formula	method	nearest-neighbor S distance at the saddle point of the minimum-barrier hop [Å]	vertical distance above the clean surface's outermost atom at the saddle of the minimum-barrier hop [Å]	Bader charge at the transition state for the most favourable hop [e]	unsigned Hirshfeld spin moment of the adatom in the transition state for the easiest hop [Bohr magnetons]
a single Re adatom on monolayer 1T-ZrS2	r2SCAN+rVV10	2.30	0.07	0.34	0.71